Calculated properties

Compound	Space group	System	Functional	Remark	Result
short-circuited SrNbO₃/KNbO₃/SrNbO₃ (001) capacitor with a tetragonal P4mm film and SrO-terminated electrodes	-	17 cation planes thick, ending in NbO2, cubic perovskite SrNbO3 strained to fit the film, started as one domain, polarity named as it started	TASK on r²SCAN+rVV10 geometries	the same calculation in HSE06 missed its lab check; the film split into two opposed domains, so its polarization and field are only means; sensitive to the k-mesh; carriers spilled into the film in r2SCAN+rVV10, so barriers and fields reflect a pinned band edge, not the interface; rough, as the potential in the film isn't linear	electron barrier (interface that the polarization points away from) -0.46 eV; electron barrier (interface that the polarization points toward) -0.35 eV; hole barrier (interface that the polarization points away from) 2.88 eV; hole barrier (interface that the polarization points toward) 2.77 eV
H₃O⁺-assisted cleavage of the Si-Si bond in the silicon model cluster Si(SiH₃)₃-SiH₃ by HF in water	-	3 further explicit waters, etchant at 1 mol/L, its parts already together, direct path with no adduct	r²SCAN-D4/SMD//B3LYP-D4	this method missed its lab check; the change with temperature is unreliable	log10 of the Eyring rate per bond in s⁻¹ (80 °C, 1 mol/L of preassociated etchant) -14.7
polar orthorhombic (Pca21) ZrO2 with C on 1.56% of the anion sites and compensating vacancies on 1.56% of the O sites	-	stress-free, Zr32CO62 cell, single domain, axis 1 the long one and 3 along the polarization as counted from fluorite	DFT-HSE06	not checked against measurements	elastic constant C11 341 GPa; elastic constant C22 414 GPa; elastic constant C33 414 GPa; elastic constant C23 137 GPa; elastic constant C13 104 GPa; elastic constant C12 133 GPa
H/Si(110) (1 ML, one H on each top Si)	-	surface Si atom (bonded to 3 Si, and to Si of the adsorbate; level with the adsorbate-free surface's top heavy atom) beside the adsorbed product of the step Si-H* + SiH3(NiPr2) → Si-SiH3* + HNiPr2, coverage 0.80 per nm²	r²SCAN ΔSCF on r²SCAN+rVV10 geometries	its lab check passed, but had no case like this; the product may have lower forms	core-level Si 2p3/2 binding energy (from the vacuum level of the adsorbate-free surface, calibrated to one measured line) 103.97 eV; core-level Si 2p3/2 binding-energy shift (relative to the substrate's own line) 0.08 eV; initial-state part of the Si 2p3/2 shift (relative to the substrate's own line) -0.12 eV; final-state (screening) part of the Si 2p3/2 shift (relative to the substrate's own line) 0.20 eV
a-Si₃N₄ with 4.3 NH₂/nm² and 4.3 NH/nm²	-	etch step (*N)Si(OH)3 + H2O(g) → *NH + Si(OH)4(g) (H2O breaking the last Si-N back bond, with a neighbouring group of the surface as the proton's relay; once the site has reacted with 2 H2O), at the Si that starts bonded to O at 1.63, O at 1.64, O at 1.64 and N at 1.71 Å, whose 1.71 Å bond breaks, 1.16 nm² cell	RPBE//r²SCAN+rVV10	not checked against measurements; one patch of a glass that a learned potential made; one site of one small amorphous model; the surface is metastable, as it has a lower form	adsorption energy before reaction (negative if bound) -0.14 eV; reaction energy (from the separated reactants to the separated products, at the best site found) -0.01 eV
4H-SiC	P63mc	Au on Si's site, 4H polytype, charge -1, spin 1, on the hexagonal site of Si, about Cs symmetry, nucleus: C with 3 Si at 1.83 to 1.84 Å and 1 Au at 2.14 Å, 2.14 Å from the atom with the most spin, mean of 2 alike	r²SCAN on HSE06 geometries	the ground state is unsure; in a test radical the isotropic part was over 25% off the all-electron value	isotropic ¹³C hyperfine coupling a 30.0 MHz; axial ¹³C hyperfine coupling b (A∥ = a + 2b) 15.2 MHz
copper	Fm3̄m, #225	(111) cleavage with Al replacing Cu atoms at the fracture plane, 18.09 Al per nm² or 1 per primitive cell of the plane, neutral cell, cut between atomic planes 2.06 Å apart, with Al in the crystal before cleaving	DFT-r2SCAN	-	Bader charge of Al 0.66 e; shortest Al-Al distance 2.527 Å; expansion normal to the sheet 0.14 Å
1T-hafnium disulphide	-	K incorporated on the Hf sublattice (KHf)	r²SCAN+rVV10 with HSE06 band edges	-	transition level above valence band (+1/-1) 0.60 eV; transition level below conduction band (+1/-1) 1.26 eV